First-principles data

Task: estimate the r2SCAN+rVV10 result for monoclinic ZrO₂ (P21/c) alloyed with Ti at 6.25% of the metal sites (in-plane lattice fixed to the polar phase's (001) plane at +2% biaxial strain, most stable orientation of this phase, one Zr₃₀Ti₂O₆₄ special quasirandom structure).
Answer: CN_eff(Ti) 5.3, average length of bonds to Ti 1.989 Å, CN_eff(Zr) 6.7, average length of bonds to Zr 2.137 Å, CN_eff(O) 3.4 and average length of bonds to O 2.130 Å

Q: What does r2SCAN+rVV10 give for perovskite SrTiO3 ((110) film at +3% biaxial strain, space group Cc) (remark: not checked against measurements)?
A: The CN_eff(Ti) is 5.4, the maximum displacement d_max of Ti from its ideal site is 0.18 Å and the maximum displacement d_max of O from its ideal site is 0.14 Å.

Task: estimate the r2SCAN+rVV10 result for perovskite-phase SrTiO₃ with Ga occupying 1 of the Ti sites and F occupying 1 of the O sites in 8 formula units (lowest-energy configuration found, zero stress, space group Pm) (remark: not checked against measurements; its symmetry isn't settled).
Answer: CN_eff(Ti) 5.9, maximum displacement d_max of Ti from its ideal site 0.16 Å, mean Ga–X distance (X = bonded atom) 1.960 Å, shortest Ga bond length 1.918 Å, CN_eff(Ga) 5.9 and maximum displacement d_max of Ga from its ideal site 0.06 Å

Task: estimate the r2SCAN+rVV10 result for Hf₀.₅Zr₀.₅O₂ (Pca2₁) doped with Ti at 6.25% of the cation sublattice ((111) film, equibiaxial strain -1%, one SQS realization, cell contents Hf₁₅Zr₁₅Ti₂O₆₄).
Answer: CN_eff(Ti) 6.1, average length of bonds to Ti 2.020 Å, CN_eff(Hf) 6.8, average length of bonds to Hf 2.124 Å, CN_eff(Zr) 6.8 and average length of bonds to Zr 2.136 Å

Q: What does r2SCAN+rVV10 give for anatase TiO₂ co-doped with 1 Ga on Ti and 1 Cl on O sites per 8 formula units (lowest-energy config. found, stress σ = 0, s.g. P1) (remark: not checked against measurements)?
A: The CN_eff(Ti) is 5, the maximum displacement d_max of Ti from its ideal site is 0.40 Å, the maximum displacement d_max of Cl from its ideal site is 0.23 Å and the maximum displacement d_max of O from its ideal site is 0.32 Å.

Task: estimate the r2SCAN+rVV10 result for the layered Ruddlesden-Popper perovskite Sr₅Ti₄O₁₃ ((001) film at +2% biaxial strain, space group Cmc21) (remark: not checked against measurements).
Answer: CN_eff(Ti) 5.7, maximum displacement d_max of Ti from its ideal site 0.14 Å and maximum displacement d_max of O from its ideal site 0.11 Å

Task: estimate the r2SCAN+rVV10 result for HfO₂ (Pca2₁) doped with Ti at 6.25% of the cation sublattice (relaxed lattice parameters and positions (zero stress), one Hf₃₀Ti₂O₆₄ SQS, no configurational averaging).
Answer: CN_eff(Ti) 6.0, average length of bonds to Ti 2.022 Å, CN_eff(Hf) 6.8, average length of bonds to Hf 2.129 Å, CN_eff(O) 3.4 and average length of bonds to O 2.120 Å

Task: estimate the r2SCAN+rVV10 result for Lu/F co-substituted rutile TiO₂ (1 Ti-site Lu and 1 O-site F per 8 f.u.) (most stable arrangement identified, unstressed, Imm2 (No. 44)) (remark: not checked against measurements).
Answer: CN_eff(Ti) 5.6, maximum displacement d_max of Ti from its ideal site 0.18 Å, maximum displacement d_max of F from its ideal site 0.02 Å and maximum displacement d_max of O from its ideal site 0.20 Å

Task: estimate the r2SCAN+rVV10 result for CaTiO₃ perovskite (1 Ga replacing Ti, 1 H interstitial, 8-f.u. cell) (lowest-energy config. found, stress σ = 0, s.g. P1) (remark: not checked against measurements).
Answer: CN_eff(Ti) 5.9, maximum displacement d_max of Ti from its ideal site 0.20 Å, mean Ga–X distance (X = bonded atom) 1.975 Å, shortest Ga bond length 1.912 Å, CN_eff(Ga) 5.9 and maximum displacement d_max of Ga from its ideal site 0.10 Å

Task: estimate the r2SCAN+rVV10 result for Ti:ZrO₂ in the antipolar Pbca phase, 3.12 cation% Ti (relaxed lattice parameters and positions (zero stress), one Zr₃₁TiO₆₄ SQS, no configurational averaging).
Answer: CN_eff(Ti) 6.4, average length of bonds to Ti 2.045 Å, CN_eff(Zr) 6.8, average length of bonds to Zr 2.148 Å, CN_eff(O) 3.4 and average length of bonds to O 2.142 Å

Task: estimate the r2SCAN+rVV10 result for tetragonal HfO₂:Ti (P42/nmc, Ti at 6.25% of cations) (in-plane lattice fixed to the polar phase's (111) plane at -2% biaxial strain, most stable orientation of this phase, one Hf₃₀Ti₂O₆₄ special quasirandom structure) (remark: the tetragonal cell is distorted, and is tetragonal only on average).
Answer: CN_eff(Ti) 4.8, average length of bonds to Ti 1.944 Å, CN_eff(Hf) 6.3, average length of bonds to Hf 2.118 Å, CN_eff(O) 3.1 and average length of bonds to O 2.109 Å

Task: estimate the r2SCAN+rVV10 result for the perovskite compound PbTiO₃ ((001) epitaxial film at a biaxial misfit strain of -3%, P4mm phase) (remark: not checked against measurements; functionals give different forms of the perovskite cell).
Answer: CN_eff(Ti) 4.7, maximum displacement d_max of Ti from its ideal site 0.37 Å and maximum displacement d_max of O from its ideal site 0.01 Å

Q: What does r2SCAN+rVV10 give for Ti-site-substituted BaTiO₃ in the perovskite structure (1 Sn per 8 f.u.) (fully optimized at 0 GPa, R3m space group) (remark: not checked against measurements)?
A: The CN_eff(Ti) is 5.1, the maximum displacement d_max of Ti from its ideal site is 0.19 Å, the mean Sn–X distance (X = bonded atom) is 2.067 Å, the shortest Sn bond length is 2.061 Å, the CN_eff(Sn) is 6 and the maximum displacement d_max of Sn from its ideal site is 0.05 Å.

Task: estimate the r2SCAN+rVV10 result for (Y, Nb) co-doped CaTiO₃ perovskite (1 Y and 1 Nb on Ti sites per 8 f.u.) (lowest-energy config. found, stress σ = 0, s.g. P1) (remark: not checked against measurements).
Answer: CN_eff(Ti) 5.6, maximum displacement d_max of Ti from its ideal site 0.13 Å, mean Nb–X distance (X = bonded atom) 1.976 Å, shortest Nb bond length 1.929 Å, CN_eff(Nb) 5.8 and maximum displacement d_max of Nb from its ideal site 0.07 Å

Task: estimate the r2SCAN+rVV10 result for rutile-phase TiO₂ containing 2 Al in place of Ti and 1 vacant O site per 16 formula units ((101) epilayer commensurately strained on MoO₂, most stable atomic arrangement identified, sp. gr. P1) (remark: not checked against measurements; the rutile cell can't hold a distortion that may lower it; for one orientation of the dopants).
Answer: CN_eff(Ti) 5.1, maximum displacement d_max of Ti from its ideal site 0.45 Å and maximum displacement d_max of O from its ideal site 0.18 Å

Task: estimate the r2SCAN+rVV10 result for Ti:HfO₂ in the antipolar Pbca phase, 37.5 cation% Ti (relaxed lattice parameters and positions (zero stress), one Hf₂₀Ti₁₂O₆₄ SQS, no configurational averaging).
Answer: CN_eff(Ti) 6.5, average length of bonds to Ti 2.031 Å, CN_eff(Hf) 6.8, average length of bonds to Hf 2.119 Å, CN_eff(O) 3.4 and average length of bonds to O 2.079 Å

Task: estimate the r2SCAN+rVV10 result for rutile-phase TiO₂ containing 2 Al in place of Ti and 1 vacant O site per 8 formula units (most energetically favorable configuration examined, (100) film with 0% biaxial misfit strain, symmetry Cm) (remark: not checked against measurements).
Answer: CN_eff(Ti) 5.4, maximum displacement d_max of Ti from its ideal site 0.44 Å and maximum displacement d_max of O from its ideal site 0.28 Å

Q: What does r2SCAN+rVV10 give for perovskite SrTiO3 with 2 Al for Ti and 1 O vacancy in 8 formula units (lowest arrangement found, stress-free, space group Amm2) (remark: not checked against measurements; its symmetry isn't settled)?
A: The CN_eff(Ti) is 6, the maximum displacement d_max of Ti from its ideal site is 0.03 Å, the mean Al–X distance (X = bonded atom) is 1.851 Å, the shortest Al bond length is 1.756 Å, the CN_eff(Al) is 4.9 and the maximum displacement d_max of Al from its ideal site is 0.19 Å.

Q: What does r2SCAN+rVV10 give for Ba-deficient perovskite BaTiO₃ with 1 Ba-site vacancy and 1 Ba-site Ti per 8 f.u. (lowest-energy configuration found, zero stress, space group Pm) (remark: not checked against measurements)?
A: The CN_eff(Ti) is 4.7, the maximum displacement d_max of Ti from its ideal site is 1.28 Å and the maximum displacement d_max of O from its ideal site is 0.60 Å.

Task: estimate the r2SCAN+rVV10 result for the perovskite compound CaTiO₃ ((110) epitaxial film at a biaxial misfit strain of 0%, P-1 phase) (remark: not checked against measurements).
Answer: CN_eff(Ti) 6, maximum displacement d_max of Ti from its ideal site 0.00 Å and maximum displacement d_max of O from its ideal site 0.44 Å

Q: What does r2SCAN+rVV10 give for Ruddlesden-Popper Sr4Ti3O10 ((001) film at -1% biaxial strain, space group Cmce) (remark: not checked against measurements)?
A: The CN_eff(Ti) is 6, the maximum displacement d_max of Ti from its ideal site is 0.05 Å and the maximum displacement d_max of O from its ideal site is 0.18 Å.

Task: estimate the r2SCAN+rVV10 result for Ti-site-substituted SrTiO₃ in the perovskite structure (1 Ge per 8 f.u.) (fully optimized at 0 GPa, R-3 space group) (remark: not checked against measurements; its symmetry isn't settled).
Answer: CN_eff(Ti) 6, maximum displacement d_max of Ti from its ideal site 0.00 Å, mean Ge–X distance (X = bonded atom) 1.909 Å, shortest Ge bond length 1.909 Å, CN_eff(Ge) 6 and maximum displacement d_max of Ge from its ideal site 0.00 Å

Q: What does r2SCAN+rVV10 give for TiO₂:Zn,Ta (rutile, 2 Zn_Ti + 4 Ta_Ti in 12 f.u.) (lowest arrangement found, stress-free, space group Cmm2) (remark: not checked against measurements)?
A: The CN_eff(Ti) is 5.5, the maximum displacement d_max of Ti from its ideal site is 0.15 Å, the mean Zn–X distance (X = bonded atom) is 2.093 Å, the shortest Zn bond length is 2.058 Å, the CN_eff(Zn) is 6 and the maximum displacement d_max of Zn from its ideal site is 0.03 Å.

Q: What does r2SCAN+rVV10 give for TiO₂:Mg,Ta (rutile, 1 Mg_Ti + 2 Ta_Ti in 8 f.u.) (most stable arrangement identified, unstressed, Imm2 (No. 44)) (remark: not checked against measurements)?
A: The CN_eff(Ti) is 5.9, the maximum displacement d_max of Ti from its ideal site is 0.09 Å, the mean Mg–X distance (X = bonded atom) is 2.057 Å, the shortest Mg bond length is 2.036 Å, the CN_eff(Mg) is 6 and the maximum displacement d_max of Mg from its ideal site is 0.01 Å.